Relaxed structures from a DFT study of the reaction AsH3(g) → AsH2* + H* (dissociative adsorption; AsH2 goes to the Ga adatom and H to the N rest atom) at an adatom and the nearest rest atom (bare Ga and bare N) on clean GaN(000-1)-2×2 with Ga adatoms

They can include metastable forms and reference structures, such as a clean host or a free molecule. Learned potentials proposed many of the starting structures, and made any amorphous part.

A slab (AsGa51H21N51), relaxed in r2SCAN+rVV10 with the first 45 atoms held:
124
Lattice="11.0051 0 0 -5.5026 9.5307 0 0 0 27.5" pbc="T T F"
H 0.884 0.057 6
H 2.359 0.795 6
H 7.762 2.325 6
H 6.386 3.234 6
H 7.861 3.972 6
H 2.26 5.502 6
H 0.884 6.411 6
H 2.359 7.149 6
H -3.243 8.679 6
N 1.834 0 6.337
N 7.337 3.177 6.337
N 1.834 6.354 6.337
H 7.337 0 6.707
H -0.917 1.588 6.707
H 4.586 1.588 6.707
H 1.834 3.177 6.707
H -0.917 4.765 6.707
H 4.585 4.765 6.707
H -3.668 6.354 6.707
H -0.917 7.942 6.707
H 4.585 7.942 6.707
Ga 1.834 0 8.277
Ga 7.337 0 8.277
Ga -0.917 1.588 8.277
Ga 4.586 1.588 8.277
Ga 1.834 3.177 8.277
Ga 7.337 3.177 8.277
Ga -0.917 4.765 8.277
Ga 4.585 4.765 8.277
Ga -3.668 6.354 8.277
Ga 1.834 6.354 8.277
Ga -0.917 7.942 8.277
Ga 4.585 7.942 8.277
N 3.668 0 8.915
N 9.171 0 8.915
N 0.917 1.588 8.915
N 6.42 1.588 8.915
N -1.834 3.177 8.915
N 3.668 3.177 8.915
N 0.917 4.765 8.915
N 6.42 4.765 8.915
N -1.834 6.354 8.915
N 3.668 6.354 8.915
N -4.585 7.942 8.915
N 0.917 7.942 8.915
Ga 9.168 0.005 10.854
Ga 0.919 1.586 10.854
Ga 6.428 1.591 10.866
Ga 3.666 3.182 10.854
Ga 9.166 3.171 10.866
Ga 0.925 4.766 10.866
Ga 6.421 4.763 10.854
Ga 3.662 6.348 10.866
Ga -1.837 6.358 10.854
Ga -4.578 7.944 10.867
Ga 0.918 7.94 10.854
Ga -1.84 9.525 10.866
N 1.828 0.01 11.52
N -0.905 1.589 11.517
N 4.587 1.588 11.468
N 1.828 3.166 11.518
N 7.331 3.187 11.523
N -0.916 4.763 11.468
N 4.598 4.766 11.518
N 7.33 6.343 11.514
N 1.828 6.363 11.522
N -0.905 7.943 11.514
N 4.585 7.941 11.467
N 1.828 9.521 11.517
Ga 4.585 1.586 13.391
Ga -0.918 4.767 13.391
Ga 4.587 7.942 13.39
Ga 1.823 0.021 13.474
Ga -0.89 1.588 13.471
Ga 1.821 3.153 13.471
Ga 7.324 3.2 13.477
Ga 4.613 4.765 13.471
Ga 7.325 6.333 13.468
Ga 1.821 6.376 13.475
Ga -0.893 7.942 13.468
Ga 1.821 9.508 13.47
N 3.672 0.004 14.029
N 6.416 1.588 14.037
N -1.832 3.179 14.036
N 3.671 3.174 14.035
N 0.914 4.764 14.037
N -1.831 6.349 14.028
N 3.67 6.356 14.035
N 6.414 7.942 14.028
N 3.669 9.528 14.033
N 0.918 1.587 14.269
N 6.42 4.767 14.269
N 0.917 7.942 14.266
Ga 6.309 7.942 15.95
Ga 3.724 0.091 15.953
Ga 6.292 1.588 15.956
Ga 3.732 3.065 15.954
Ga -1.77 3.288 15.955
Ga 0.79 4.764 15.956
Ga -1.779 6.262 15.951
Ga 3.732 6.463 15.954
Ga 3.731 9.421 15.952
Ga 0.898 7.942 16.344
Ga 0.926 1.572 16.35
Ga 6.428 4.781 16.35
N 7.394 0.1 16.721
N 4.58 1.58 16.656
N 9.972 1.588 16.719
N 7.395 3.076 16.721
N 1.892 3.277 16.721
N -0.922 4.774 16.655
N 4.469 4.764 16.72
N 1.892 6.252 16.721
N -3.605 6.465 16.73
N -1.043 7.942 16.728
N 4.593 7.942 16.651
N -3.605 9.419 16.73
Ga 8.256 1.588 17.647
Ga 2.753 4.764 17.648
Ga -2.761 7.941 17.69
As -2.266 7.959 20.169
H -1.353 6.859 20.617
H -1.459 9.138 20.622
H -3.266 7.909 21.29

A slab (AsGa51H21N51), relaxed in r2SCAN+rVV10 with the first 45 atoms held:
124
Lattice="11.0051 0 0 -5.5026 9.5307 0 0 0 27.5" pbc="T T F"
H 0.884 0.057 6
H 2.359 0.795 6
H 7.762 2.325 6
H 6.386 3.234 6
H 7.861 3.972 6
H 2.26 5.502 6
H 0.884 6.411 6
H 2.359 7.149 6
H -3.243 8.679 6
N 1.834 0 6.337
N 7.337 3.177 6.337
N 1.834 6.354 6.337
H 7.337 0 6.707
H -0.917 1.588 6.707
H 4.586 1.588 6.707
H 1.834 3.177 6.707
H -0.917 4.765 6.707
H 4.585 4.765 6.707
H -3.668 6.354 6.707
H -0.917 7.942 6.707
H 4.585 7.942 6.707
Ga 1.834 0 8.277
Ga 7.337 0 8.277
Ga -0.917 1.588 8.277
Ga 4.586 1.588 8.277
Ga 1.834 3.177 8.277
Ga 7.337 3.177 8.277
Ga -0.917 4.765 8.277
Ga 4.585 4.765 8.277
Ga -3.668 6.354 8.277
Ga 1.834 6.354 8.277
Ga -0.917 7.942 8.277
Ga 4.585 7.942 8.277
N 3.668 0 8.915
N 9.171 0 8.915
N 0.917 1.588 8.915
N 6.42 1.588 8.915
N -1.834 3.177 8.915
N 3.668 3.177 8.915
N 0.917 4.765 8.915
N 6.42 4.765 8.915
N -1.834 6.354 8.915
N 3.668 6.354 8.915
N -4.585 7.942 8.915
N 0.917 7.942 8.915
Ga 9.167 0.007 10.849
Ga 0.92 1.589 10.854
Ga 6.425 1.592 10.867
Ga 3.664 3.18 10.857
Ga 9.165 3.174 10.867
Ga 0.924 4.766 10.87
Ga 6.42 4.762 10.854
Ga 3.661 6.344 10.863
Ga -1.835 6.357 10.855
Ga -4.575 7.945 10.861
Ga 0.918 7.938 10.854
Ga -1.837 9.526 10.867
N 1.828 0.009 11.52
N -0.906 1.588 11.515
N 4.587 1.586 11.475
N 1.827 3.166 11.52
N 7.331 3.187 11.523
N -0.917 4.764 11.475
N 4.597 4.767 11.516
N 7.33 6.345 11.514
N 1.83 6.364 11.522
N -0.905 7.943 11.517
N 4.586 7.941 11.459
N 1.829 9.521 11.514
Ga 4.58 1.597 13.404
Ga -0.906 4.765 13.404
Ga 4.58 7.932 13.37
Ga 1.821 0.034 13.469
Ga -0.881 1.593 13.463
Ga 1.826 3.163 13.483
Ga 7.325 3.199 13.477
Ga 4.612 4.758 13.471
Ga 7.326 6.32 13.462
Ga 1.815 6.373 13.477
Ga -0.892 7.943 13.471
Ga 1.81 9.504 13.462
N 3.664 0.001 14.037
N 6.421 1.585 14.037
N -1.831 3.173 14.037
N 3.673 3.177 14.043
N 0.915 4.769 14.045
N -1.837 6.354 14.035
N 3.676 6.366 14.035
N 6.404 7.941 14.027
N 3.676 9.517 14.026
N 0.916 1.587 14.267
N 6.422 4.766 14.264
N 0.916 7.945 14.264
Ga 3.656 6.331 15.943
Ga 6.378 7.939 15.915
Ga 3.687 9.493 15.913
Ga 3.733 0.116 15.957
Ga 6.287 1.59 15.957
Ga 3.706 3.116 15.992
Ga -1.764 3.29 15.957
Ga 0.845 4.767 15.994
Ga -1.766 6.24 15.955
Ga 0.946 1.637 16.366
Ga 6.377 4.759 16.361
Ga 0.933 7.902 16.36
N 4.577 1.602 16.642
N -0.902 4.766 16.641
N 4.576 7.926 16.565
N 7.405 0.099 16.732
N 9.97 1.575 16.733
N 7.396 3.079 16.717
N 1.903 3.295 16.74
N -3.616 6.462 16.732
N -1.03 7.944 16.716
N -3.62 9.421 16.733
N 4.456 4.771 16.752
N 1.905 6.245 16.75
H 4.576 7.928 17.584
Ga 8.238 1.616 17.67
Ga -2.718 7.942 17.67
Ga 2.733 4.733 17.927
As 2.799 4.896 20.32
H 3.071 3.407 20.42
H 1.298 4.665 20.366

A slab (AsGa51H21N51), relaxed in r2SCAN+rVV10 with the first 45 atoms held:
124
Lattice="11.0051 0 0 -5.5026 9.5307 0 0 0 27.5" pbc="T T F"
H 0.884 0.057 6
H 2.359 0.795 6
H 7.762 2.325 6
H 6.386 3.234 6
H 7.861 3.972 6
H 2.26 5.502 6
H 0.884 6.411 6
H 2.359 7.149 6
H -3.243 8.679 6
N 1.834 0 6.337
N 7.337 3.177 6.337
N 1.834 6.354 6.337
H 7.337 0 6.707
H -0.917 1.588 6.707
H 4.586 1.588 6.707
H 1.834 3.177 6.707
H -0.917 4.765 6.707
H 4.585 4.765 6.707
H -3.668 6.354 6.707
H -0.917 7.942 6.707
H 4.585 7.942 6.707
Ga 1.834 0 8.277
Ga 7.337 0 8.277
Ga -0.917 1.588 8.277
Ga 4.586 1.588 8.277
Ga 1.834 3.177 8.277
Ga 7.337 3.177 8.277
Ga -0.917 4.765 8.277
Ga 4.585 4.765 8.277
Ga -3.668 6.354 8.277
Ga 1.834 6.354 8.277
Ga -0.917 7.942 8.277
Ga 4.585 7.942 8.277
N 3.668 0 8.915
N 9.171 0 8.915
N 0.917 1.588 8.915
N 6.42 1.588 8.915
N -1.834 3.177 8.915
N 3.668 3.177 8.915
N 0.917 4.765 8.915
N 6.42 4.765 8.915
N -1.834 6.354 8.915
N 3.668 6.354 8.915
N -4.585 7.942 8.915
N 0.917 7.942 8.915
Ga 9.168 0.005 10.855
Ga 0.919 1.585 10.854
Ga 6.428 1.589 10.865
Ga 3.665 3.182 10.854
Ga 9.165 3.171 10.866
Ga 0.924 4.768 10.866
Ga 6.421 4.763 10.854
Ga 3.663 6.349 10.866
Ga -1.837 6.359 10.854
Ga -4.578 7.945 10.866
Ga 0.918 7.94 10.855
Ga -1.839 9.524 10.865
N 1.83 0.01 11.523
N -0.905 1.588 11.516
N 4.587 1.585 11.466
N 1.826 3.166 11.513
N 7.33 3.185 11.522
N -0.917 4.764 11.469
N 4.598 4.767 11.513
N 7.33 6.344 11.516
N 1.828 6.364 11.521
N -0.904 7.943 11.52
N 4.587 7.942 11.47
N 1.827 9.52 11.52
Ga 4.586 1.586 13.386
Ga -0.916 4.766 13.393
Ga 4.584 7.941 13.394
Ga 1.822 0.023 13.476
Ga -0.891 1.587 13.469
Ga 1.818 3.156 13.466
Ga 7.323 3.198 13.475
Ga 4.612 4.768 13.465
Ga 7.324 6.331 13.469
Ga 1.822 6.375 13.474
Ga -0.889 7.943 13.475
Ga 1.82 9.506 13.475
N 3.673 0.005 14.043
N 6.413 1.587 14.041
N -1.834 3.178 14.033
N 3.671 3.171 14.013
N 0.913 4.766 14.032
N -1.833 6.353 14.032
N 3.669 6.357 14.032
N 6.417 7.942 14.034
N 3.668 9.529 14.034
N 0.917 1.588 14.265
N 6.421 4.765 14.263
N 0.919 7.939 14.277
Ga 3.719 3.088 15.925
Ga 3.729 0.108 15.963
Ga 6.295 1.589 15.961
Ga -1.773 3.284 15.953
Ga 0.807 4.76 15.957
Ga -1.771 6.246 15.951
Ga 3.728 6.445 15.957
Ga 6.294 7.943 15.953
Ga 3.729 9.421 15.954
Ga 0.923 1.599 16.348
Ga 6.408 4.765 16.345
Ga 0.926 7.926 16.368
N -0.913 4.765 16.643
N 4.582 7.937 16.646
N 7.393 0.102 16.727
N 4.575 1.607 16.659
N 9.97 1.588 16.717
N 7.394 3.073 16.724
N 1.897 3.281 16.707
N 4.465 4.762 16.705
N 1.904 6.232 16.747
N -3.61 6.454 16.715
N -1.034 7.944 16.726
N -3.608 9.428 16.725
Ga 8.261 1.588 17.657
Ga 2.767 4.734 17.691
Ga -2.755 7.932 17.656
H 4.135 2.444 18.68
H 3.324 4.387 19.551
H 2.342 2.468 19.962
As 3.764 2.979 20.08
